First-principles data

DFT-r2SCAN run on N replacing O near the interface of an amorphous HfO2 layer on amorphous InGa3Zn2O8, 5.5 Å into the amorphous HfO2 from interface 1, at a site bonded to 4 Hf (remark: one site in one model; a metastable level in HSE06; includes a wider rearrangement of the stack; not converged with the cell's size; the same calculation in HSE06 missed its lab check) finished: transition level above valence band of amorphous InGa3Zn2O8 (+4/+3) = 1.56 eV